HSE06 on r2SCAN+rVV10 geometries run on GaN, layered hexagonal, buckling suppressed by constraint, cation-site dopants Mg (16.7%) and Hf (16.7%), 0 GPa, Ga₃₂Mg₈Hf₈N₄₈ quasirandom supercell, single configuration (remark: not checked against measurements) finished: ΔE vs. wurtzite (B4) = 235.7 meV per formula unit
HSE06 run on an interstitial O2 molecule in amorphous InGaZnO4 of low density (5.53 g/cm³), Fermi level at the conduction band minimum, against O2 gas (remark: a learned potential made the glass; not checked against measurements, and a related check on crystals missed; without dispersion) finished: standard deviation of the formation energy across sites adjacent to voids in charge state 0 = 0.34 eV, standard deviation of the formation energy across sites adjacent to voids in charge state -1 = 0.32 eV, standard deviation of the formation energy across sites adjacent to voids in charge state -2 = 0.41 eV
PW6B95-D3(BJ)//ωB97X-D3(BJ) run on product complex for the gas-phase ligand-exchange reaction RuF₅ + BH₃ → RuHF₄ + BH₂F, spin quartet (remark: not checked against measurements) finished: relative enthalpy at 298 K (vs. separated reactants) = -250.8 kJ/mol
PBEsol run on rutile TiO2 with 1 Ca for Ti and 2 interstitial H in 8 formula units, lowest arrangement found, stress-free, space group Cm, the ideal rutile cell's axes a ≤ b, single domain at 0 K and fixed strain (remark: the same calculation in r2SCAN+rVV10 missed its lab check; undoped rutile TiO2 comes out much too soft) finished: average total (electronic + ionic) dielectric constant = 64.1, static εr (E ∥ a) = 61.4, static permittivity εb = 78.5, εc(0) = 52.5
B2GP-PLYP-D3(BJ)//ωB97X-D3(BJ) run on gas-phase dissociation NiCp(allyl) → NiCp + allyl (remark: not checked against measurements) finished: BDE at 0 K = 3.36 eV
HSE06 + Boltzmann transport with a constant mean free path run on C15 TaBe₂, structure optimized with r2SCAN (remark: the same calculation in r2SCAN missed its lab check; the mean Hall coefficient's sign depends on the scattering that is assumed) finished: single-band carrier concentration at 295 K from the absolute value of the mean RH = 5.50 ×10²² cm⁻³, 295 K Hall mobility per nm of MFP = 0.674 cm² V⁻¹ s⁻¹
LAK on r2SCAN geometries run on amorphous In-Ga-O with In:Ga = 3:1, O atom (bonded to 2 In and 1 Ga at 1.94 to 2.14 Å), sample 1, generated by quenching, no defect introduced (remark: such values missed their lab check; a learned potential made the glass) finished: electric quadrupole coupling constant C_Q of the O-17 nucleus = 2.64 MHz
HSE06-D3(BJ)//r2SCAN+rVV10 run on NH₂/NH-terminated amorphous Si₃N₄ (4.3 NH₂/nm², 4.3 NH/nm²), full inhibitor layer of 1,2-ethanedithiol (bound by ethanedithiol + NH2* → C2H5S2* + NH3), supercell area 1.16 nm², surface density 3.4 molecules per nm² (remark: r2SCAN+rVV10 missed its lab check on layers' densities and losses; one patch of a glass that a learned potential made; the slab has a lower form; this layer may not form) finished: mean energy of reaction per molecule = -0.48 eV, adsorption reaction energy of the weakest-bound molecule in the layer (negative = exothermic) = -0.50 eV
rev-vdW-DF2//r2SCAN+rVV10 run on initially bare TiN(100) after substitution of 1.4 N/nm² by O, reaction N(surface) + H2O(g) + 1/2 H2(g) → O(surface) + NH3(g), A = 0.71 nm² per surface cell (remark: not checked against measurements) finished: mean energy of reaction for building up this coverage from zero = -0.57 eV
B3LYP-D4/C-PCM with no outer waters run on aqueous [Ba(H2O)9]²⁺, capped square antiprismatic, singlet finished: shortest Ba–O(water) distance = 2.832 Å, largest Ba–Ow bond distance = 2.921 Å
rev-vdW-DF2//PBE0-D3(BJ) run on the gas-phase reaction Ni(acac)2 → Ni(acac) + acac, acac: acetylacetonate (remark: not checked against measurements; a ground state's spin is unsure) finished: molar reaction enthalpy at 298 K = 387.7 kJ/mol
r²SCAN run on non-crystalline In–Ga–Zn oxide with [In]:[Ga]:[Zn] = 2:1:1, Zn atom (bonded to 4 O; 3.46 Å from the defect) at an O vacancy holding two H (charge 0; as two H on metals; the missing O was bonded to 1 In, 1 Ga and 2 Zn; nearest metals In at 1.9 Å, Ga at 2.0 Å, Zn at 2.1 Å, Zn at 2.2 Å and Zn at 3.6 Å) (remark: such values missed their lab check; a learned potential made the glass) finished: ⁶⁷Zn quadrupole coupling C_Q (eQV_zz/h) = 24.2 MHz, ηQ = 0.82
r2SCAN+rVV10 run on polar orthorhombic (Pca21) HfO₂ with Sm on 6.25% of the cation sites and compensating vacancies on 1.56% of the O sites, cell and ions relaxed to zero stress, single Hf₃₀Sm₂O₆₃ SQS cell, single-domain state, 1 along the long axis, 3 along P measured from the fluorite phase (remark: not checked against measurements) finished: piezoelectric strain constant d33 = -2.5 pm/V, piezoelectric strain constant d31 = -2.3 pm/V, piezoelectric strain constant d32 = -2.2 pm/V, piezoelectric strain constant d15 = -2.6 pm/V, piezoelectric strain constant d24 = 6.5 pm/V, clamped-film piezoelectric coefficient d33,f along c = -3.89 pm/V
transition-state theory on rev-vdW-DF2//r2SCAN+rVV10 run on amorphous HfO₂ with 6.7×10¹⁴ OH/cm², reaction O-H* + Si(nPr)(OMe)3 → O-Si(nPr)(OMe)2* + MeOH (Si(nPr)(OMe)3 = trimethoxy(propyl)silane), cell footprint 1.19 nm², gas pressure set to 10 Pa (remark: this method missed its lab check on sticking probabilities; one patch of a glass that a learned potential made; other bonds change too) finished: log10(k_−1/s⁻¹) for the reverse step at 250 °C = 4.7
r2SCAN ΔSCF on r2SCAN+rVV10 geometries run on bare Ru(0001) slab, N atom (in C6H6N; bonded to H and C, and to Ru of the surface) of the adsorbed product of the step aniline → NHPh* + H* (aniline dissociates at a bond to H), at a coverage of 0.99/nm² (remark: not checked against measurements; the product may have lower forms) finished: core-level N 1s binding-energy shift (relative to N bonded to 2 H and C in gaseous aniline, after adding the adsorbate-free surface's work function) = -2.79 eV, initial-state part of the N 1s shift (relative to N bonded to 2 H and C in gaseous aniline, after adding the adsorbate-free surface's work function) = 0.73 eV, final-state (screening) part of the N 1s shift (relative to N bonded to 2 H and C in gaseous aniline, after adding the adsorbate-free surface's work function) = -3.52 eV
HSE06 on r2SCAN geometries run on non-crystalline In–Ga–Zn oxide with [In]:[Ga]:[Zn] = 5:1:3, O atom (bonded to 3 In; 2.69 Å from the defect) at an O vacancy (charge 0; the missing O was bonded to 4 In; nearest metals In at 1.8 Å, In at 2.2 Å, In at 2.3 Å, In at 2.5 Å and In at 3.7 Å) (remark: such values missed their lab check; a learned potential made the glass) finished: electric quadrupole coupling constant C_Q of the O-17 nucleus = 5.62 MHz
optB88-vdW//rev-vdW-DF2 run on loss of hydrogen to the surface, cyclo[C(CH₂CH₃)(SiH₂)CHCHCHCH]* → cyclo[C(CH₂CH₃)(SiH)CHCHCHCH]* + H*, on Ni-terminated δ-Ni₂Si(100) (axes b < a < c) (remark: the same calculation in rev-vdW-DF2 missed its lab check) finished: forward barrier Ea,fwd, referenced to the adsorbed reactant = 0.25 eV
transition-state theory on rev-vdW-DF2//r2SCAN+rVV10 run on bare W(110), reaction [CH2O]* + Hf(MeCp)2Me(OMe) → Me* + [CH2O]Hf(MeCp)2(OMe)* (Hf(MeCp)2Me(OMe) = methoxo(methyl)bis(methylcyclopentadienyl)hafnium) at a full inhibitor layer of trimethoxy(propyl)silane (bound by Si(nPr)(OMe)3 → SiC5H13O2* + CH2O* + ½ H2; 2.0 per nm²), 1.48 nm² cell, gas at 10 Pa (remark: not checked against measurements; from a constrained structure, not a true saddle; the product can fall back, so it assumes a further step that takes 1 s; with estimated vibrations) finished: common logarithm of the net per-site reaction rate in s⁻¹ at 150 °C, competition from other reactions ignored = -17.3, common logarithm of the net per-site reaction rate in s⁻¹ at 250 °C, competition from other reactions ignored = -17.2, common logarithm of the net per-site reaction rate in s⁻¹ at 350 °C, competition from other reactions ignored = -17.2
r2SCAN+rVV10 run on wurtzite-type ZnO with beryllium substituted on 16.7% of the cation sites, 0 GPa, Zn₄₀Be₈O₄₈ quasirandom supercell, single configuration (remark: not checked against measurements) finished: ε11^S (static, ⊥ c) = 8.58, c-axis static dielectric constant, strain-clamped = 9.43
r²SCAN run on Ir (Fm-3m), Cr on Ir's site at the coherent twin boundary on (111) (remark: not checked against measurements) finished: ΔE_seg (site adjacent to the fault plane, nearest position, negative = segregation favored) = -0.032 eV, E_seg at the most stable site near the fault, negative for binding = -0.098 eV
PBE0-D3(BJ)//ωB97X-D3(BJ) run on the gas-phase dissociation ZrCl3 → ZrCl2 + Cl (remark: not checked against measurements) finished: BDE at 0 K = 5.21 eV
DLPNO-CCSD(T)/CBS//B3LYP-D4 plus ωB97M-V/SMD solvation with no outer waters and a literature proton hydration energy run on dissociation of [Pd(OH)₃(H₂O)]⁻ into [Pd(OH)₄]²⁻ and H⁺ in water (remark: the same calculation in ωB97M-V/SMD missed its lab check; the method's mean absolute error on like measurements is 4.4 log units) finished: pKa value at 25 °C = 15.0
r2SCAN+rVV10 run on pristine wurtzite ZnO(101̄0), etch step CF4(g) → CF3 (on 1 O) + F (on 2 Zn) (CF4 breaking its C-F bond), 1.34 nm² slab model finished: position of the slab's highest filled level prior to reaction, with the vacuum level set to zero = -5.91 eV, lowest unoccupied level of the slab relative to the vacuum level before reaction = -4.68 eV, change in outward dipole moment per cell from the initial surface to the transition state = -0.10 e Å
r2SCAN+rVV10 run on N₂O on an otherwise clean Ti(0001) surface, 0.84 intact molecules per nm² (remark: the slab's magnetism is unchecked; the slab's magnetism is probably much exaggerated; at best metastable, as a reacted form is lower in r2SCAN+rVV10) finished: Δφ upon adsorption = 0.38 eV, unsigned net spin moment of the adsorbate by Hirshfeld population analysis = 0.04 μ_B